Calculated properties

CoNi2B in Pnma / r2SCAN / heat of formation: -0.2 eV/atom
Ga4 La1 O12 Pr3 in Pm / HSE06 / heat of formation: -2.8 eV/atom
Ge1 S3 Sc4 in I4/mmm / r2SCAN+rVV10 / heat of formation: -1.9 eV/atom
Ag24MnSb7O32 in C2 / r2SCAN / heat of formation: -0.8 eV/atom
CeNiGa in Pnma / r2SCAN / heat of formation: -0.6 eV/atom
ZrTi3Sb2 in I4mm / r2SCAN / heat of formation: -0.6 eV/atom